Calculated properties

| compound | symmetry | functional | result |
|---|---|---|---|
| U2SeS | R-3m | r2SCAN meta-GGA | electrons per atom (filled shells, U 6d) 2.4; electrons per atom (filled shells, U 5f) 3.1; band centre from the Fermi level (filled shells, U 5f) -0.56 eV; electrons per atom (filled shells, Se 4p) 4.2; band centre from the Fermi level (filled shells, Se 4p) -4.52 eV; electrons per atom (filled shells, S 3p) 4.2 |
| Fe2Co5Ni | I4/mmm | r2SCAN meta-GGA | electrons per atom (filled shells, Fe 3d) 6.7; band centre from the Fermi level (filled shells, Fe 3d) -3.08 eV; electrons per atom (filled shells, Co 3d) 7.8; band centre from the Fermi level (filled shells, Co 3d) -2.73 eV; electrons per atom (filled shells, Ni 3d) 8.8; band centre from the Fermi level (filled shells, Ni 3d) -2.30 eV |
| Na3CeSn2S6 | C2/m | r2SCAN meta-GGA | electrons per atom (filled shells, S 3p) 4.8; band centre from the Fermi level (filled shells, S 3p) -2.82 eV |
| C6H20CuN10 | P-1 | r²SCAN+rVV10 | electrons per atom (filled shells, H 1s) 0.6; band centre from the valence band top (filled shells, H 1s) -6.25 eV |
| Y3Ga3Al | C2/m | r2SCAN meta-GGA | electrons per atom (filled shells, Al 3p) 2.1; band centre from the Fermi level (filled shells, Al 3p) -3.27 eV |
| CsKSeS | P3m1 | r²SCAN+rVV10 | electrons per atom (filled shells, Cs 5p) 6.0; band centre from the valence band top (filled shells, Cs 5p) -8.28 eV; electrons per atom (filled shells, K 3p) 6.0; band centre from the valence band top (filled shells, K 3p) -13.42 eV; electrons per atom (filled shells, Se 4p) 4.8; band centre from the valence band top (filled shells, Se 4p) -1.62 eV |
| Sc3Zr13 | Amm2 | r2SCAN meta-GGA | electrons per atom (filled shells, Sc 3d) 1.8; band centre from the Fermi level (filled shells, Sc 3d) -1.17 eV; electrons per atom (filled shells, Zr 4d) 3.1; band centre from the Fermi level (filled shells, Zr 4d) -1.33 eV |
| Sr2Ag2Sn3 | C2/m | r2SCAN meta-GGA | electrons per atom (filled shells, Ag 4d) 9.8; band centre from the Fermi level (filled shells, Ag 4d) -5.03 eV; electrons per atom (filled shells, Sn 5s) 1.7; band centre from the Fermi level (filled shells, Sn 5s) -7.05 eV; electrons per atom (filled shells, Sn 5p) 3.2; band centre from the Fermi level (filled shells, Sn 5p) -2.34 eV |
| C17H20N2 | P2_1 | r²SCAN+rVV10 | electrons per atom (filled shells, C 2p) 2.9; band centre from the valence band top (filled shells, C 2p) -5.38 eV; electrons per atom (filled shells, H 1s) 0.7; band centre from the valence band top (filled shells, H 1s) -6.05 eV; electrons per atom (filled shells, N 2p) 3.3; band centre from the valence band top (filled shells, N 2p) -4.25 eV |
| FeNi5Al4 | P4/mmm | r2SCAN meta-GGA | electrons per atom (filled shells, Fe 3d) 6.5; band centre from the Fermi level (filled shells, Fe 3d) -3.66 eV; electrons per atom (filled shells, Ni 3d) 8.9; band centre from the Fermi level (filled shells, Ni 3d) -2.43 eV; electrons per atom (filled shells, Al 3p) 2.4; band centre from the Fermi level (filled shells, Al 3p) -4.57 eV |
| CeNiAsO | P4/nmm | r2SCAN meta-GGA | electrons per atom (filled shells, As 4s) 1.6; band centre from the Fermi level (filled shells, As 4s) -11.73 eV; electrons per atom (filled shells, As 4p) 3.8; band centre from the Fermi level (filled shells, As 4p) -3.85 eV; electrons per atom (filled shells, O 2p) 4.6; band centre from the Fermi level (filled shells, O 2p) -4.67 eV |
| Li3Ca2YbPb3 | P-6m2 | r2SCAN meta-GGA | electrons per atom (filled shells, Pb 6p) 3.7; band centre from the Fermi level (filled shells, Pb 6p) -1.28 eV |
| Pd2RhSn | P4/mmm | r2SCAN meta-GGA | electrons per atom (filled shells, Pd 4d) 9.3; band centre from the Fermi level (filled shells, Pd 4d) -2.88 eV; electrons per atom (filled shells, Rh 4d) 8.4; band centre from the Fermi level (filled shells, Rh 4d) -2.05 eV; electrons per atom (filled shells, Sn 5s) 1.4; band centre from the Fermi level (filled shells, Sn 5s) -7.75 eV |
| MoPd9Au2 | P4/mmm | r2SCAN meta-GGA | electrons per atom (filled shells, Mo 4d) 4.9; band centre from the Fermi level (filled shells, Mo 4d) -3.19 eV; electrons per atom (filled shells, Pd 4d) 9.3; band centre from the Fermi level (filled shells, Pd 4d) -2.68 eV; electrons per atom (filled shells, Au 5d) 9.7; band centre from the Fermi level (filled shells, Au 5d) -4.01 eV |
| Ba4Cu2Sc2O9 | Fmmm | r²SCAN+U | electrons per atom (filled shells, Ba 5p) 5.9; band centre from the valence band top (filled shells, Ba 5p) -10.94 eV; electrons per atom (filled shells, Cu 3d) 9.3; band centre from the valence band top (filled shells, Cu 3d) -3.70 eV; electrons per atom (filled shells, Sc 3d) 1.3; band centre from the valence band top (filled shells, Sc 3d) -2.20 eV |
| Na2Sn3F8 | P1 | r2SCAN meta-GGA | electrons per atom (filled shells, Sn 5s) 1.7; band centre from the valence band top (filled shells, Sn 5s) -3.23 eV; electrons per atom (filled shells, Sn 5p) 0.9; band centre from the valence band top (filled shells, Sn 5p) -3.12 eV; electrons per atom (filled shells, F 2p) 5.7; band centre from the valence band top (filled shells, F 2p) -3.74 eV |
| MoSeCl3 | C2/c | r²SCAN+U+rVV10 | electrons per atom (filled shells, Mo 4d) 4.7; electrons per atom (filled shells, Se 4p) 3.9; band centre from the valence band top (filled shells, Se 4p) -2.97 eV; electrons per atom (filled shells, Cl 3p) 5.4; band centre from the valence band top (filled shells, Cl 3p) -2.48 eV |
| Ba2InAlO5 | Imma | r2SCAN meta-GGA | electrons per atom (filled shells, Al 3p) 0.8; band centre from the valence band top (filled shells, Al 3p) -3.66 eV; electrons per atom (filled shells, O 2p) 5.2; band centre from the valence band top (filled shells, O 2p) -2.18 eV |
| Ba2SrPt4Sn3 | P-4m2 | r2SCAN meta-GGA | electrons per atom (filled shells, Ba 5p) 6.0; band centre from the Fermi level (filled shells, Ba 5p) -13.70 eV; electrons per atom (filled shells, Pt 5d) 9.3; band centre from the Fermi level (filled shells, Pt 5d) -3.03 eV; electrons per atom (filled shells, Sn 5s) 1.6; band centre from the Fermi level (filled shells, Sn 5s) -7.55 eV |
| CsInNpSe3 | P2_1/m | r²SCAN+rVV10 | electrons per atom (filled shells, Cs 5p) 6.0; band centre from the Fermi level (filled shells, Cs 5p) -9.20 eV; electrons per atom (filled shells, In 5s) 1.2; band centre from the Fermi level (filled shells, In 5s) -5.13 eV; electrons per atom (filled shells, In 5p) 1.6; electrons per atom (filled shells, Np 6d) 2.1 |
| BaFe2Si2O7 | P2_1/c | r²SCAN+U | electrons per atom (filled shells, Ba 5p) 5.9; band centre from the valence band top (filled shells, Ba 5p) -12.22 eV; electrons per atom (filled shells, Fe 3d) 6.2; band centre from the valence band top (filled shells, Fe 3d) -3.54 eV; electrons per atom (filled shells, Si 3p) 0.9; band centre from the valence band top (filled shells, Si 3p) -5.93 eV |
| GeCl2 | C2/c | r²SCAN+rVV10 | electrons per atom (filled shells, Ge 4s) 1.9; band centre from the valence band top (filled shells, Ge 4s) -5.79 eV; electrons per atom (filled shells, Ge 4p) 1.6; electrons per atom (filled shells, Cl 3p) 5.3; band centre from the valence band top (filled shells, Cl 3p) -2.70 eV |
| C19H15BrN2O | P-1 | r²SCAN+rVV10 | electrons per atom (filled shells, N 2p) 3.8; band centre from the valence band top (filled shells, N 2p) -5.43 eV; electrons per atom (filled shells, Br 4p) 5.0; band centre from the valence band top (filled shells, Br 4p) -3.20 eV |
| Sr2P6O17 | P2_1 | r2SCAN meta-GGA | electrons per atom (filled shells, P 3p) 1.2; band centre from the valence band top (filled shells, P 3p) -5.77 eV; electrons per atom (filled shells, O 2p) 5.0; band centre from the valence band top (filled shells, O 2p) -2.79 eV |